Simulation summary

Compound	Symmetry	System	Theory	Remark	Result
rhombohedral lithium hexafluorobismuthate	R-3, No. 148	Liᵢ⁰ defect, 32-atom supercell, referenced to the pure elements	GGA-PBE	-	ΔEf -4.29 eV
rhombohedral hafnium niobium oxide HfNb₃O₈	R-3m, No. 166	-	GGA-PBEsol	-	a-axis lattice constant 3.584 angstrom; lattice parameter c 32.99 angstrom
zirconium(IV) sulfide	-	S_Zr⁰ defect in a sheet, supercell of 36 atoms	DFT-LDA	doubtful	ionization potential 6.53 eV
orthorhombic hafnium tin oxide HfSnO₄	Cmmm, No. 65	Vac_O⁰ defect (next to 2 Hf and 1 Sn), +3% biaxial strain in the (001) plane ({001} in the parent tetragonal cell), 24-atom supercell	HSE06 hybrid DFT	-	calculated maximum bandgap in the neighbourhood of the Fermi energy 3.171 eV; calculated HOMO-LUMO gap 3.171 eV
(11-20)-oriented trigonal Cd₂AsCl surface	P3m1, No. 156	film thickness 4.5 Å	RPBE	doubtful: it includes the strain energy of another functional's geometry	surface energy σ 0.11 J m-2
monoclinic hafnium tin selenide HfSnSe₄	P2/m, No. 10	-	PBE+D3(BJ)	-	enthalpy of formation -0.80 eV/atom
ScAlSb2	R3m	-	GGA-PBE	-	a-axis lattice constant 4.465 angstrom; lattice parameter c 23.05 angstrom
(100)-oriented orthorhombic ordered Ge₀.₅Si₀.₅O₂ surface	Cmmm, No. 65	film thickness 9.2 Å	rSCAN	-	electron affinity 5.33 eV
trigonal aluminum gallium phosphide Al₅GaP₆	P31m, No. 157	-	GGA-PBE	-	Γ-point frequency of the computational cell's topmost phonon branch 426.8 cm⁻¹; energy of mixing ΔE_mix (reference states: GaP and AlP, both in space group P63mc) 1.567 meV per atom
(110)-oriented CsCl-type cobalt aluminide surface	-	film thickness 12.1 Å	GGA-PBE	-	D(E) averaged from about 0.2 eV below to about 0.2 eV above EF 0.537 states/eV per atom
triclinic La₃SiI₅	P-1, No. 2	-	DFT-LDA	doubtful: it includes the strain energy of another functional's geometry	enthalpy of formation -1.53 eV/atom
triclinic HgSbS₃	P-1, No. 2	sheet, 1-layer slab	PBE+D3(BJ)	-	⟨dNN⟩ 2.387 angstrom; thickness excluding van der Waals radii 5.199 angstrom; a-axis lattice constant 6.475 angstrom; unit cell dimension b 6.495 angstrom
LaSO	Cmce	(110) surface, 8.2 Å film	HSE06@PBE	-	calculated min. direct gap 3.090 eV
orthorhombic In₆PAs₅	C222, No. 21	-	PBE+D3	-	calculated HOMO-LUMO gap 0.000 eV
(110)-oriented tetragonal beryllium zinc oxide BeZnO₂ surface	I-42d, No. 122	film thickness 4.6 Å	HSE06@PBE	-	calculated energy band gap 4.39 eV
metallic rhodium	-	(110) film, t ≈ 13 Å, outermost Rh atoms replaced with Ru	GGA-PBE	-	D(E) averaged from about 0.2 eV below to about 0.2 eV above EF 1.469 states/eV per atom